Calculations on the reaction Cu(CH3)* + H* → Cu* + CH4* on Al-terminated θ-CuAl2(001) with harmonic transition-state theory on RPBE//rev-vdW-DF2 (remark: the surface itself rearranges; the saddle is only one stage's, and another may be higher; DFT didn't follow the whole path) yield a log10 of the site-normalized backward rate constant in s⁻¹ at unit coverages, 300 °C of 2.0.

Calculations on Si:Bi (Fd-3m, [Bi] = 7.7×10²⁰ cm⁻³, 1.56% of Si sites) (without spin-orbit coupling, periodic arrangement of neutral dopant atoms, undoped bulk r2SCAN cell dimensions) with r2SCAN (remark: not checked against measurements) yield a penetration of the Fermi level into the conduction band of the impurity-free host with as many electrons in a uniform positive background of 0.237 eV.

With transition-state theory on r2SCAN+rVV10, we obtain for the reaction Ru(dmbd)(CO)3 → RuC9H10O3(NH2)* (in which the surface's Si-N bond parts, with what it took from the surface in brackets; Ru(dmbd)(CO)3 = tricarbonyl(2,3-dimethylbutadiene)ruthenium) at a full inhibitor layer of acetylacetone (enol) (bound by Hacac + NH2* → C5H7O2* + NH3; 3.4 per nm²), less one molecule per cell, on non-crystalline Si3N4 with 4.3 surface NH2 and 4.3 surface NH per square nanometer (1.16 nm² periodic slab, gas held at 10 Pa) (remark: not checked against measurements; its edge-sharing tetrahedra may be unusually reactive; one patch of a glass that a learned potential made; the product can fall back, so it assumes a further step that takes 1 s; the slab has a lower form; with estimated vibrations) a log10 of the net rate per site in s⁻¹ at 150 °C, ignoring competing reactions of -22.8, a log10 of the net rate per site in s⁻¹ at 250 °C, ignoring competing reactions of -21.5 and a log10 of the net rate per site in s⁻¹ at 350 °C, ignoring competing reactions of -20.7.

With rev-vdW-DF2, we obtain for an ordered monolayer of the phosphonic acid C6H6F9O3P (R-PO(OH)2 → RPO3H* + H*, R = 1H,1H,2H,2H-perfluorohexyl, H* on a surface anion) on bare α-Al2O3(0001) (remark: this kind of calculation missed its lab check; at one density or more, protons moved, so the layer isn't quite the equation's product; at one density or more, includes a rearrangement of the surface) a coverage Γ of lowest E per molecule (tested at 2.04, 2.56 and 3.41) of 2.56 molecules/nm².

With RPBE//r2SCAN+rVV10, we obtain for the reaction Y(CH3)* + 2 F* → Y vacancy + YF2(CH3)(g) at a top Y atom (originally bonded to 3 O and 3 F) on fluorinated bixbyite Y2O3(111), with 3.1 F per nm² (1.94 nm² cell) (remark: not checked against measurements) a ΔE_des of the etch product of 5.65 eV.

With rev-vdW-DF2 with HSE06 band edges, we obtain for a Li_i center in C-type dysprosia (Δμ_i = 0 for all elements, relative to the elemental phases) (remark: a lower state may be missing; the guest's 4f shell is frozen; not checked against measurements) a defect formation energy E^f for a mid-gap Fermi level of -0.91 eV and a defect charge state q (E_F at midgap) of 1 e.

Calculations on Ti(N(CH3)2)4* on Al-terminated Al3Ti(110) with detailed balance with unit sticking on optB88-vdW//rev-vdW-DF2 (remark: the same calculation in rev-vdW-DF2 missed its lab check on binding energies) yield a log10 of the rate constant for desorption in s⁻¹ at 200 °C of 6.6, a log10 of the rate constant for desorption in s⁻¹ at 300 °C of 9.5 and a log10 of the rate constant for desorption in s⁻¹ at 400 °C of 11.4.

With r2SCAN, we obtain for a Ga atom (bonded to 4 O; 3.66 Å from the defect) at an O vacancy (charge 0; the missing O was bonded to 1 In and 1 Ga; nearest metals Ga at 1.6 Å, In at 1.7 Å, Ga at 2.8 Å, Zn at 3.0 Å and Ga at 3.7 Å) in amorphous InGaZnO_x (In/Ga/Zn molar ratio 1/4/1) (remark: not checked against measurements; a learned potential made the glass; with the core hole its sign may differ) an initial-state Ga 1s core-level shift (CLS) from the mean Ga binding energy in the defect-free film of -0.18 eV and a defect-induced initial-state shift in the Ga 1s binding energy of the same atom of -0.17 eV.